DFT results

At the rev-vdW-DF2//r2SCAN+rVV10 level, the etch step (*Ge)2(*SiH)GeH + HCl(g) → (*Ge)2(*SiH)GeCl + H2(g) (HCl replacing H) on Si0.5Ge0.5(100)-(2×1), with one H on each dimer atom (1.22 nm² cell) (remark: r2SCAN+rVV10 missed its lab check on barriers; one random arrangement of the alloy) shows an activation energy from the adsorbed state of 1.03 eV, a TS energy relative to separated reactants of 0.85 eV, a backward barrier from the adsorbed product state of 1.63 eV and an overall barrier including desorption (largest rise from any state to a later one) of 1.03 eV. According to HSE06-D3(BJ)//r2SCAN+rVV10, the reaction MoOF4 → MoOF3* + F* (opening one of the surface's Si-O bonds) on amorphous SiO2 with 4.1 OH per nm² (1.45 nm² cell) (remark: r2SCAN+rVV10 missed its lab check on barriers; one patch of a glass that a learned potential made; the slab has a lower form) has an activation barrier from the adsorbed state of 0.83 eV and a TS energy relative to separated reactants of -0.16 eV. At the HSE06-D3(BJ)//r2SCAN+rVV10 level, the etch step (*Si)(*SiF)2SiF + HF(g) → (*Si)(*SiF)SiF2 + *SiHF (HF breaking the Si-Si chain bond) on F-Si(110) surface with each top Si atom singly terminated (1.25 nm² cell) (remark: r2SCAN+rVV10 missed its lab check on barriers) shows an activation energy from the adsorbed state of 2.11 eV, a barrier height relative to the separated reactants of 1.93 eV, a reverse activation energy of 2.06 eV and an overall Ea (max. rise from any state to a later state) of 2.11 eV. At the ωB97M-V//r2SCAN+rVV10 level, the reaction Ru(PhEt)(Et-chd·H)* + H2 → RuH(PhEt)(Et-chd·H)* + H* (with that H on an atom that held the fragment) on OH-terminated amorphous Al2O3 (7.2 groups/nm²) bearing O-Ru(PhEt)(Et-chd·H)* formed from Ru(PhEt)(Et-chd) and O-H* (1.11 nm² cell) (remark: not checked against measurements; a lower path may exist; one patch of a glass that a learned potential made; the adsorbed and transition states count from slightly different forms of the surface; the reference surface relaxed to a lower form; the slab has a lower form; the surface rearranged as it relaxed) shows an activation barrier from the adsorbed state of 0.85 eV.